{"formula": "I-42d ZnGeAs2(100) on Fd-3m Ge(100), fit 2", "xc": "r2SCAN+rVV10 with HSE06 band edges", "remark": "this method missed its lab check", "valence band offset Ev(ZnGeAs2) − Ev(Ge) [eV]": -0.24, "conduction band offset Ec(ZnGeAs2) − Ec(Ge) [eV]": 0.11}
{"formula": "orthorhombic BaBr2 (001)/trigonal Ge2Sb2Te5 (0001) interface", "xc": "r2SCAN+rVV10", "interface separation energy [J/m2]": 0.24, "shortest distance across the interface [angstrom]": 3.46, "interface dipole [eV]": 0.17}
{"formula": "NiSi2/Si (110)", "xc": "r2SCAN with HSE06 band edges", "remark": "this method failed its lab check", "n-type SBH [eV]": 0.45, "p-type SBH [eV]": 0.67, "expt.": "NiSi2 on Si: Schottky barrier for electrons 0.66 eV (single crystal, (111) face, n-type, NiSi2 reacted from Ni film, mixed A and B grains, typical value, I-V), Schottky barrier for holes 0.45 eV (single crystal, film, (110) face, p-type, epitaxial (110), 7-fold {111}A interface)"}
{"formula": "NiSi/Si (111), with Sc segregation", "xc": "r2SCAN", "interface energy per unit area [J/m2]": 0.73}
{"formula": "copper interstitial defect at the interface of SiO2 with silicon (001), abrupt model", "case": "1.69×10¹⁴ per cm²", "xc": "r2SCAN", "remark": "a nearly equal site gives another shift; an idealized interface; this method failed its lab check", "energy of segregation from the silicon interior to the interface [eV]": 0.10}
{"formula": "Pt (111) coating on NaCl (001) (rock salt structure)", "xc": "r2SCAN+rVV10", "interfacial separation [angstrom]": 2.72}
{"formula": "Sb (0001) coating on SnO2 (101) (rutile structure)", "xc": "r2SCAN+rVV10 with HSE06 band edges", "n-type SBH [eV]": -0.11}
{"formula": "N_Si at the TiSi(001)/Si(111) interface", "case": "1.95×10¹⁴ per cm²", "xc": "r2SCAN", "remark": "another sort of site lies lower; the contact is strongly strained; a lone dopant may differ; an idealized interface; this method failed its lab check", "ΔE (interstitial in Si bulk minus main interface site) [eV]": 1.54, "energy with respect to the main interfacial site when replacing Si in the silicon interior [eV]": 1.81, "energy for Si-site substitution in the sixth atomic plane of Si with respect to the main interfacial site [eV]": 1.76, "ΔE (substituting for Si in Si atomic layer 3, relative to the main interface site) [eV]": 1.61, "energy on the substitutional site in the first atomic layer of Si relative to the main interface site [eV]": 1.03, "E(Si site, 1st atomic layer of TiSi) − E(main interface site) [eV]": 0.00}